First-principles data

gallium monoarsenide in No. 216, interstitial F at the Ga core of the Lomer edge dislocation, Burgers vector 1/2⟨110⟩, line along ⟨110⟩, glide plane (001), core structure: 5/7 ring, one defect per 16.0 Å of line / DFT (r2SCAN) (remark: the crystal between the cell's cores is strongly sheared) / d_min(F–X) in bulk, X = any neighboring atom, charge state -1: 2.30 angstrom / Löwdin charge of F in the bulk, charge state -1: -0.52 e
carborundum in No. 216, interstitial F at the C core of the 30° Shockley partial, Burgers vector 1/6⟨112⟩, line along ⟨110⟩, glide plane (111), core structure: glide set, with its core atoms paired along the line, one defect per 12.3 Å of line / DFT (r2SCAN) / shortest interatomic distance to F at the core in charge state -1: 1.92 angstrom / q_Löwdin(F) at the dislocation core, defect charge q = -1: -0.50 e / distance of the lowest-energy site from the dislocation core centre, charge state -1: 0.2 angstrom / ΔV/V (Voronoi) of its most favorable site in the clean core (q = -1): 3.7 %